Compound	Symmetry	Case	measured	Functional	Remark	Result
SiBrN(CH3)2 adsorbed on Si-terminated ZrSi2(021) (axes c < a < b)	-	-	-	optB88-vdW//rev-vdW-DF2	the same calculation in rev-vdW-DF2 missed its lab check	E_form relative to CH4, NH3, SiH4, HBr and H2 gases -0.57 eV
HF adsorbed on Si-terminated NbSi2(10-12)	-	-	-	RPBE//rev-vdW-DF2	the same calculation in rev-vdW-DF2 missed its lab check on binding energies	ΔG_ads (harmonic approximation, 200 °C, 10 Pa) 0.87 eV; ΔG_ads (harmonic approximation, 300 °C, 10 Pa) 1.06 eV; ΔG_ads (harmonic approximation, 400 °C, 10 Pa) 1.25 eV
a-SiO2 (4.1 OH/nm²)	-	Si atom (in H2ISi; bonded to 2 H and I, and to O of the surface) of the adsorbed product of the step O-H* + SiH2I2 → O-SiH2I* + HI, coverage 0.69 × 10¹⁴ cm⁻²	-	r2SCAN ΔSCF on r2SCAN+rVV10 geometries	its lab check passed, but had no case like this; one small patch, and a learned potential made the glass; the surface is metastable, as it has a lower form; the product may have lower forms	Si 2p3/2 XPS peak position on a binding-energy scale zeroed at the adsorbate-free surface's vacuum level and calibrated with one measured line 107.98 eV; Si 2p3/2 binding energy shift relative to the substrate peak -0.88 eV; Si 2p3/2 initial-state shift vs. the substrate line -0.57 eV; final-state contribution to the Si 2p3/2 core-level shift relative to the substrate peak -0.31 eV
gaseous GeCl3(acac)	-	name: (acetylacetonato)trichlorogermane	-	ωB97M-V//ωB97X-D3(BJ)	-	E(cation, rearranged minimum) − E(cation, neutral geometry) -0.72 eV; E(anion//anion) − E(anion//neutral) -0.51 eV
indium gallium oxide (amorphous, 1 In per 5 Ga)	-	O atom (bonded to 3 Ga; 3.47 Å from the defect) at an O vacancy holding one H (charge +1; as H on metal; the missing O was bonded to 3 Ga; nearest metals Ga at 2.0 Å, Ga at 2.2 Å, Ga at 2.7 Å, Ga at 3.0 Å and Ga at 3.3 Å)	-	r2SCAN meta-GGA	not checked against measurements; a learned potential made the glass; includes a lasting rearrangement of the glass; without the cell's charged background, about 0.2 eV higher per unit of positive charge; with the core hole its sign may differ	O 1s binding energy shift without final-state effects, relative to the O average in the defect-free film 0.25 eV; initial-state chemical shift of the O 1s XPS binding energy from the same atom's defect-free value 0.20 eV
the reaction C2H4* + O* → CH2CH* + OH* on Ru(0001)	-	-	-	rev-vdW-DF2	not checked against measurements	reaction energy with each species adsorbed separately 0.42 eV
gas-phase reaction CH2Br2 → CHBr2 + H	-	-	-	PBE0-D3(BJ)	-	DH_298 (bond dissociation enthalpy) 389.9 kJ mol⁻¹; reaction entropy at a temperature of 298 K and a pressure of 1 bar 126 J/(mol K)
the reaction CH3CCHCCH* + O* → CH2CCHCCH* + OH* on Mo(321)	-	-	-	rev-vdW-DF2	not checked against measurements	reaction energy with each species adsorbed separately 0.57 eV
HBr* → Br* + H* on Si-terminated Mo5Si3(110)	-	-	-	optB88-vdW//rev-vdW-DF2	the same calculation in rev-vdW-DF2 missed its lab check; no saddle was found on the path	activation energy along the proposed path, from the adsorbed reactant 0.00 eV; E_max of the proposed path vs. gas-phase reactant -0.34 eV
indium gallium oxide (amorphous, 1 In per 1 Ga)	-	O atom (bonded to 2 In and 1 Ga; 2.60 Å from the defect) at interstitial H (charge -1; as H on metal; nearest metals Ga at 1.6 Å, In at 1.8 Å, Ga at 3.3 Å, In at 3.3 Å and In at 3.5 Å)	-	r2SCAN meta-GGA	such values missed their lab check; a learned potential made the glass; usually not the lowest form at this charge; includes a lasting rearrangement of the glass	C_Q(¹⁷O) 5.94 MHz; asymmetry parameter of the nuclear quadrupole interaction 0.31
low-density amorphous InGaZnO4 (4.75 g/cm³)	-	O atom (bonded to 1 In and 2 Ga; 3.86 Å from the defect) at interstitial H (charge +1; as a hydroxyl; nearest metals Ga at 2.5 Å, Ga at 2.5 Å, Zn at 2.6 Å, In at 2.9 Å and In at 3.2 Å)	-	r2SCAN meta-GGA	such values missed their lab check; a learned potential made the glass; the structure isn't a minimum in HSE06	C_Q(¹⁷O) 5.35 MHz; asymmetry parameter of the nuclear quadrupole interaction 0.34
GeO2/Ge(110)	-	mean line of the regular Ge atoms inside the Ge in a stack	-	PBEsol ΔSCF on HSE06 geometries	one small model of the interface	difference of the Ge 2p binding energy from that of gaseous GeH4 (the solid's counted from the valence band maximum of Ge, and the gas's from the vacuum level) -7.23 eV
N-terminated rock-salt TaN(111) / hcp Ru(0001) junction	-	stacking from bottom to top, 3:4 coincidence cell, strain ≤ 0.2%, close-packed rows rotated by 30° from one crystal to the next	-	LAK + Landauer transport	the same calculation in r2SCAN missed its lab check on sharp joins of pure metals; an idealized interface	areal resistance 2.45 fΩ m²; average electron reflection probability R from the lower TaN side 80.4 %; electron reflection coefficient R (mean), top Ru side incidence 80.4 %; area-normalised Landauer conductance, G/A 0.3283 ×10¹⁵ S/m²
FeSi-type RhSi	-	-	a = 4.686 Å (single crystal, single-crystal X-ray diffraction)	DFT (PBEsol)	-	unit-cell parameter a 4.673 Å
LaF3(0001)	-	reaction La(NH3)2* + 3 F* → La vacancy + LaF3(NH3)2(g) at a top La atom (originally bonded to 9 F), simulation cell with a 1.33 nm² cross-section parallel to the surface	-	ωB97M-V//r2SCAN+rVV10	not checked against measurements; a state may be metastable	energy cost of releasing the etch product from the surface into the gas phase 5.77 eV
the reaction NH2* + O* → NH* + OH* on Co/Si-terminated CoSi2(110)	-	-	-	r2SCAN+rVV10//rev-vdW-DF2	not checked against measurements	reaction energy with each species adsorbed separately 0.70 eV
unsupported (001) nanosheet comprising 5 cationic layers of orthorhombic Pca21-ZrO2	-	polar axis: c, adsorbates: none, face labels: as-cut polarization	-	r2SCAN+rVV10	not checked against measurements; the film left that phase as it relaxed, and what it became depends on the search; the k-mesh can miss a band edge	ionisation potential at the positive polar surface 6.99 eV; ionization energy of the negative polar surface 7.24 eV; electron affinity χ of the positively poled surface 3.39 eV; χ (P⁻ surface) 3.64 eV; computed Eg (counting any surface states) 3.60 eV
Pt substituting for one Mo atom at a depth of 1.5 Å in Si-terminated Mo3Si(110)	-	off-site relaxation of Pt	-	r2SCAN+rVV10 on rescaled rev-vdW-DF2 geometries	the same calculation in rev-vdW-DF2 missed its lab check on pure metals	reaction energy ΔE for host + Pt(s) → Pt-substituted host + Mo(s) 0.29 eV; ΔE_seg (this site minus the equivalent site at 4.1 Å depth) -0.88 eV
SiH3* on Cu(111)	-	0.9 nm² of surface per periodic cell	-	r2SCAN+rVV10//rev-vdW-DF2	-	adlayer formation energy per adsorbate at 1.1/nm², with gaseous SiH4 and H2 as reference states -0.80 eV; adlayer formation energy per adsorbate at 2.2/nm², with gaseous SiH4 and H2 as reference states -0.80 eV; adlayer formation energy per adsorbate at 3.3/nm², with gaseous SiH4 and H2 as reference states -0.79 eV; adlayer formation energy per adsorbate at 4.4/nm², with gaseous SiH4 and H2 as reference states -0.80 eV; adlayer formation energy per adsorbate at 5.5/nm², with gaseous SiH4 and H2 as reference states -0.76 eV; adlayer formation energy per adsorbate at 6.7/nm², with gaseous SiH4 and H2 as reference states -0.62 eV
Zr substituting for one Al atom at a depth of 2.5 Å in Al/Sc-terminated Al3Sc(111)	-	-	-	RPBE on rescaled rev-vdW-DF2 geometries	the same calculation in rev-vdW-DF2 missed its lab check on pure metals	reaction energy ΔE for host + Zr(s) → Zr-substituted host + Al(s) 0.87 eV; ΔE_seg (this site minus the equivalent site at 4.9 Å depth) -0.16 eV
gaseous TeOCl2	-	name: dichlorooxotellurium	-	PBE0-D3(BJ)//ωB97X-D3(BJ)	not checked against measurements	vertical IP 10.51 eV; adiabatic ionization potential 10.17 eV; EA_v 1.02 eV; anion vertical electron detachment energy (VEDE) 4.10 eV
gas-phase dissociation AlMe(dmae)⁺ → Al(dmae) + CH3⁺	-	dmae: 2-dimethylaminoethoxo	-	ωB97M-V//ωB97X-D3(BJ)	not checked against measurements	fragmentation energy at 0 K 6.68 eV
wurtzite ZnO	P63mc	vacancy of O, charge +1, spin 1/2, about C3v symmetry, nucleus: Zn with 4 O at 1.96 to 2.00 Å, 3.17 Å from the atom with the most spin, mean of 6 alike	-	PBEsol on HSE06 geometries	this charge is never the stable one; the isotropic part lacks core polarization	isotropic part of the zinc-67 hyperfine coupling 3.31 MHz; ⁶⁷Zn anisotropic hyperfine constant b (A∥ = a + 2b) 0.33 MHz
Ce-substituted Pca2₁ HfO2, 6.25% of cation sites	-	(001) thin film under -3% epitaxial strain, equal biaxial, one Hf30Ce2O64 SQS supercell, single-domain, Cartesian 1 along the longest lattice vector of the polar cell, 3 along +P with fluorite as the zero of polarization	-	DFT-LDA	not checked against measurements	e31 -0.52 C/m²; e32 -1.50 C/m²; e15 0.13 C/m²; e24 0.93 C/m²